We ran rev-vdW-DF2 on SnIr₃Ti₃Li₃Si₂ in Imm2 (under biaxial strain of +0.75% in the (100) plane) and found that its calculated smallest valence-to-conduction band gap at the same k-point is 1.103 eV. We ran B1WC on Sn₃ScC₃N in Pm (at the lattice parameters of GaSn₃C₃N) and found that its calculated smallest valence-to-conduction band gap at the same k-point is 2.700 eV. As measured, unstrained LaAlO3 (perovskite, R-3c) has a band gap of 5.6 eV. We ran DD-PBE0 on rhombohedral lanthanum aluminate in R3̄c (+1% [112̄0] uniaxial strain) and found that its calculated smallest valence-to-conduction band gap at the same k-point is 5.545 eV. We ran HSE06 on InYS₂ in R3m and found that its calculated smallest valence-to-conduction band gap at the same k-point is 2.637 eV.